Computed values

According to r²SCAN, ZrTa3Mn4 (Im-3m, #229) has a theoretical band gap of 0.00 eV. At the HSE level, LiMnRhO4 (P4122) shows a formation energy of -1.61 eV per atom. According to r²SCAN, Gd3Nb4O3 (C2/m) has a density of 8.60 g/cm³, an energy above competing phases of 350 meV/atom, a cohesive energy of 6.14 eV/atom and a states at Fermi level of 0.35 per eV per atom. At the r²SCAN level, Ba3HfO5 (C2/m, #12) shows a formation energy of -3.10 eV per atom. At the r2SCAN+U level, Mg6Ni3Fe2O12 (C2/m) shows a net magnetic moment of 0.00 μB per atom. At the r2SCAN+rVV10 level, Tl3GaSb4 (Pm, #6) shows a density of 8.17 g/cm³, an energy above competing phases of 65 meV/atom, a cohesive energy of 2.66 eV/atom and a states at Fermi level of 0.19 per eV per atom. When Al2SiO5 (sillimanite, Pnma) is measured, the formation enthalpy is -3.3543 eV/atom. According to r²SCAN, Al2SiO5 (Cmc2_1, #36) has a formation energy of -3.14 eV per atom.